compound	space group	case	functional	γ_surf [J/m²]	measured
(10-13)-oriented GaTa3C2 surface	P-3m1, #164	-	r2SCAN meta-GGA	1.86	-
(1 0 0)-oriented Zn3V surface	P4/mmm, #123	-	r2SCAN meta-GGA	1.68	-
(1 0 0)-oriented Rh3HfB surface	Pm-3m, #221	-	r2SCAN meta-GGA	2.28	-
HfTc2Sb	Fm-3m	(311) surface, another cut	r2SCAN+rVV10	2.62	-
(2 2 1)-oriented L12 AlCu3 surface	-	-	r2SCAN meta-GGA	1.69	-
LaIr2B2C	I4/mmm	(114) surface	r2SCAN meta-GGA	1.87	-
indium arsenide (InAs)	-	(1 0 0) slab	DFT (PBE)	0.59	InAs (F-43m): surface energy 0.43 J/m² (single crystal, (110) face, indentation)
(0 0 1)-oriented ZnV surface	P4/nmm, #129	-	r2SCAN meta-GGA	1.41	-
(3 3 1)-oriented cubic barium fluoride surface	Fm-3m, #225	-	r2SCAN meta-GGA	0.45	BaF2 (Fm-3m): surface energy 0.28 J/m² (single crystal, solid-vapour)
(1 0 0)-oriented Re2Lu surface	Fd-3m, #227	-	r2SCAN meta-GGA	2.88	-
(1 7 0)-oriented MoWB surface	Cmcm, #63	-	r2SCAN meta-GGA	3.29	-
ditantalum silicide (Ta2Si)	I4/mcm, #140	(1 0 1) slab	r2SCAN meta-GGA	2.78	-